Simulation summary

amorphous SiO$_{2}$ with 4.1 OH/nm², reaction [C2F3O2]* + MoCl5 → Cl* + [C2F3O2]MoCl4 at a full inhibitor layer of CF3COOH (bound by CF3COOH + OH* → C2O2F3* + H2O; 3.4 per nm²), 1.45 nm² supercell | r²SCAN+rVV10 (remark: one patch of a glass that a learned potential made; the slab has a lower form) | Bader charge of the reacting Si atom at the transition state 3.26 e | Bader charge of the reacting O atom at the transition state -1.30 e | Bader charge of the reacting Mo atom at the transition state 2.12 e | Bader charge of the reacting Cl atom at the transition state -0.56 e
nitrogen substituting for oxygen in amorphous indium zinc oxide with In:Zn = 1:1, O site originally coordinated by Zn (1.95 Å) and two In (2.05, 2.11 Å), E$_{F}$ at the CBM, referenced to ½N$_{2}$ and ½O$_{2}$ | HISS (remark: a learned potential made the glass; not checked against measurements, and a related check on crystals missed; one site in one model) | formation energy (charge +1) 5.01 eV | formation energy (charge -1) 3.94 eV